Simulation summary

When Ru(CH2CHCHCH2)(CO)3(ads) → Ru(CH2CHCHCH2)(CO)2(ads) + CO(ads) on Ru(0001) is calculated with harmonic transition-state theory on r2SCAN+rVV10//rev-vdW-DF2 (remark: the same calculation in rev-vdW-DF2 missed its lab check on barriers), the lg(k_fwd/s⁻¹) at 200 °C is 6.1, the lg(k_fwd/s⁻¹) at 300 °C is 7.5, the lg(k_fwd/s⁻¹) at 400 °C is 8.5, the log10 of the reverse rate constant in s⁻¹ at 300 °C, per site at unit coverages is 8.2 and the log10 of the reaction probability per gas-surface collision at 300 °C is 0.0. When the etch step H2O2(g) → H2O (near the surface, with no covalent bond to it) + O (on the site's own Ge and its neighbour Si), with the surface's Ge-Si (the named bond) parted (the first reaction of H2O2 near the Ge-Si dimer bond of (*Si)2(*SiH)GeH; Ge in place of the reacting Si atom) on Si(100)-(2×1):H with one H on each dimer atom (1.18 nm^2 surface supercell) is calculated with r2SCAN+rVV10 (remark: this method missed its lab check on barriers; another bond may react more easily), the forward activation barrier starting from the adsorbed reactant is 0.73 eV, the transition-state energy relative to the separated reactants is 0.49 eV, the activation energy of the reverse reaction is 5.18 eV and the overall barrier height, max(E_j − E_i) for state j after state i is 0.73 eV. We ran GGA-PBEsol on the band of the bend of GeH bonded to three Ge (4 modes per cell) at the reacting site before the step Si2H6(g) → Si2H5* + H* (at two bonded surface atoms (bare Ge and bare Ge)) on otherwise H-covered Ge(110) (1.4 nm² cell) (remark: not checked against measurements) and found that its IR intensity per cell with the field normal to the surface is 1.7 km/mol. We ran r2SCAN+rVV10//rev-vdW-DF2 on the reaction CH3C(CH2)(CH3)N* → CH3C(CH2)CH3* + N* on Mo(110) (remark: the same calculation in rev-vdW-DF2 missed its lab check) and found that its E_TS − E_IS, with the adsorbed reactant as initial state is 0.67 eV. When the reaction Ir(cyclo[CCHCHCHCH])(cod)* → Ir(cod)* + cyclo[CCHCHCHCH]* on Ir(111) (cod: 1,5-cyclooctadiene) is calculated with r2SCAN+rVV10//rev-vdW-DF2 (remark: this method puts whole depositions too far uphill), the ΔE of reaction with adsorbates at infinite separation is 0.52 eV. We ran B2GP-PLYP-D3(BJ)//ωB97X-D3(BJ) on gaseous CHF2CHF (name: 1,2,2-trifluoroethyl radical) and found that its ionization energy (adiabatic) is 9.28 eV. We ran transition-state theory on ωB97M-V//r2SCAN+rVV10 on the reaction O-H* + AlMe2(OiPr) → O-AlMe(OiPr)* + CH4 (AlMe2(OiPr) = isopropoxodimethylaluminium) on model SiOCH: methylated a-SiO2, 2.8 Si-CH3 nm⁻², 1.4 OH nm⁻² (1.45 nm² supercell, gas pressure 10 Pa) (remark: r2SCAN+rVV10 missed its lab check on sticking probabilities; one patch of a glass that a learned potential made; the slab may have a lower form; with estimated vibrations) and found that its log10(r_net / s⁻¹) per site at 150 °C, competing reactions neglected is 1.2, its log10(r_net / s⁻¹) per site at 250 °C, competing reactions neglected is 0.1, its log10(r_net / s⁻¹) per site at 350 °C, competing reactions neglected is -0.7 and its log10(r_net / s⁻¹) per site at 450 °C, competing reactions neglected is -1.2. We ran ωB97M-V//ωB97X-D3(BJ) on gaseous Mo(cod)(CO) (name: carbonyl(1,5-cyclooctadiene)molybdenum) and found that its Mo(4d) character of the hole left by vertical ionisation is 76 %, its C(2p) character of the hole left by vertical ionisation is 10 %, its O(2p) character of the hole left by vertical ionisation is 5 % and its hole-orbital RMS radius (vertical ionisation) is 1.6 Å. We ran rev-vdW-DF2 on the Ti(NH2)Cl4 adsorbate on the N/Ti-terminated TiN(100) facet and found that its Bader charge on the adsorbate (net) is -1.13 e, its work function change upon adsorption at one adsorbate per 1.07 nm² is 1.97 eV and its ω_max of the adsorbate (harmonic) is 3435 cm⁻¹. When Ni2Si in Pnma (0.2 at.% excess Si) is calculated with r2SCAN + dilute-defect thermodynamics (remark: this method missed its lab check on diffusion in compounds), the Q_eff for Ni vacancy-mediated diffusion, ∥ b, 300 °C (E_f + E_m) is 1.00 eV, the Q_eff for Si vacancy-mediated diffusion, ∥ b, 300 °C (E_f + E_m) is 4.72 eV, the Q_eff ∥ b (300 °C, Ni antisite-vacancy pair, formation + migration) is 7.25 eV, the Q_eff ∥ b (300 °C, Si antisite-vacancy pair, formation + migration) is 1.00 eV, the sum of effective formation and migration energies for Ni interstitial diffusion along b at 300 °C is 4.47 eV and the sum of effective formation and migration energies for Si interstitial diffusion along b at 300 °C is 3.42 eV. We ran PBEsol on r2SCAN+rVV10 geometries on a free-standing (101) film of 6 cation layers cut from tetragonal (P42/nmc) HfO2 (indexed on a 3.6 × 3.6 × 5.2 Å cell, bare, doped with 1 La for Hf and 1 interstitial H per 45 Å² cell, dopants in the middle layers) (remark: not checked against measurements; the doped film is only metastable) and found that its solution energy with chemical potentials set by H2O, hexagonal La2O3 and monoclinic HfO2 is 0.472 eV per La and its magnitude of the change in the vacuum-level step ΔE_vac due to doping is 0.19 eV. When WF6 adsorbed on a full inhibitor layer of acetic acid (bound by AcOH + OH* → C2H3O2* + H2O; 5.4 per nm²) on amorphous Al2O3 with 7.2×10¹⁴ OH/cm² (1.11 nm² supercell, gas pressure 10 Pa) is calculated with transition-state theory on rev-vdW-DF2//r2SCAN+rVV10 (remark: not checked against measurements; one patch of a glass that a learned potential made; the reference layer relaxed to a lower form; the slab has a lower form; with estimated vibrations), the log10 of the equilibrium fractional coverage of the molecular (non-dissociated) precursor state at 400 °C, ignoring its reactions is -12.4. We ran r2SCAN on rescaled PBEsol geometries on an unsupported Ø 0.56 nm nanowire with [10-10] axial orientation, made of Co in #194 (10-atom repeat unit) (remark: this method missed its lab check on elements' work functions) and found that its Φ is 4.27 eV. When the polar Pca2₁ phase of HfO2 with 3.12 cat.% In and 3.12 cat.% Nb (zero stress, single Hf30InNbO64 SQS, homogeneous polarization switching via the tetragonal phase) is calculated with r2SCAN+rVV10 (remark: this method missed its lab check; real films switch at far lower fields), the intrinsic E_c from the steepest slope of the path (forward) is 18.4 MV/cm and the intrinsic switching field from the maximum slope of the energy path, backward is 17.9 MV/cm. We ran scalar-relativistic LDA on an isolated pair of neutral Ar and Ga atoms (lowest electronic state found, relative to the separate atoms) (remark: not checked against measurements) and found that its interatomic potential at 3 Å is -0.100 eV and its interatomic potential at 3.25 Å is -0.095 eV. When the (11-22)[1-100] symmetric tilt grain boundary in AlB2-type TiB2 is calculated with LAK + Landauer transport (remark: the same calculation in r2SCAN missed its lab check on pure metals' clean boundaries), the resistance-area product is 4.05 fΩ m², the mean electron reflection probability is 57.7 % and the ballistic Landauer conductance per unit area is 0.1425 ×10¹⁵ S/m². When the gas-phase reaction Ti(N(CH3)2)4 → Ti(CH3NCH2)(N(CH3)2)2 + HN(CH3)2 is calculated with ωB97M-V//PBE0-D3(BJ) (remark: not checked against measurements), the reaction enthalpy at 298 K is 198.9 kJ/mol. We ran transition-state theory on rev-vdW-DF2//r2SCAN+rVV10 on the reaction O-Hf(NMe2)3* + H2O → O-Hf(NMe2)2(OH)* + HNMe2 (co-reactant's ligand exchange; following O-H* + Hf(NMe2)4 → O-Hf(NMe2)3* + HNMe2; the grafted Hf is bonded to two O of the surface) on hydroxylated m-ZrO2(-111) (4.5 bridging OH nm⁻²) (periodic surface cell, 1.33 nm²) (remark: r2SCAN+rVV10 missed its lab check on barriers; the barrier may be largely the molecule's release from another site) and found that its log10(rate/s⁻¹) per free site from the gas at 1 Torr, 200 °C is 0.6, its log10(rate/s⁻¹) per free site from the gas at 1 Torr, 300 °C is 0.8, its log10(rate/s⁻¹) per free site from the gas at 1 Torr, 400 °C is 1.0, its log10(k/s⁻¹) from the adsorbed state at 100 °C is -2.6, its log10(k/s⁻¹) from the adsorbed state at 200 °C is 0.7 and its log10(k/s⁻¹) from the adsorbed state at 300 °C is 2.8. We ran RPBE//rev-vdW-DF2 on dissociation of adsorbed TiBr3 into adsorbed TiBr2 and an adsorbed Br atom on Al-terminated γ-TiAl(110) (remark: may include the slab's own magnetism) and found that its E_TS − E_IS, with the adsorbed reactant as initial state is 0.23 eV. When single Nb atom on freestanding 1H-WS2 monolayer with one S vacancy in the top S layer is calculated with RPBE on r2SCAN+rVV10 geometries (remark: not checked against measurements; from below, a trap on the path costs more to leave), the ΔE‡ for downward passage through the sheet, relative to the landing site on the upper face is 4.32 eV and the penetration barrier from below, relative to the landing site is 1.59 eV. When the polar Pca2₁ phase of ZrO2 with 12.5 cat.% Y and 12.5 cat.% Ta (unstressed, disorder represented by a single Zr24Y4Ta4O64 quasirandom cell) is calculated with r²SCAN (remark: not checked against measurements), the mean electronic dielectric constant is 4.99. When adsorbed WOF4 + adsorbed Si → adsorbed WOF3 + adsorbed SiF on Si-terminated tetragonal WSi2(112) is calculated with RPBE//rev-vdW-DF2 (remark: this method puts whole depositions too far uphill; the surface itself rearranges), the ΔE of reaction with adsorbates at infinite separation is -1.20 eV. When non-polar orthorhombic (Pbcn) Hf0.5Zr0.5O2 with Ti on 18.8% of the cation sites (stress-free, one quasi-random Hf13Zr13Ti6O64 cell) is calculated with r2SCAN+rVV10 (remark: not checked against measurements), the energy difference from the polar Pca2_1 phase, E − E(Pca2_1) is 24.0 meV per formula unit. When Si(OSiH3)2(OCH3)–OSiH3 + H2O (aqueous Si–O cleavage, SiO2 cluster model) (3 additional explicit water molecules, pure water, associative mechanism) is calculated with PBE0-D3(BJ)/SMD//B3LYP-D4 (remark: this method missed its lab check), the G(product complex) − G(separated reactants) at 25 °C is 24.5 kJ/mol.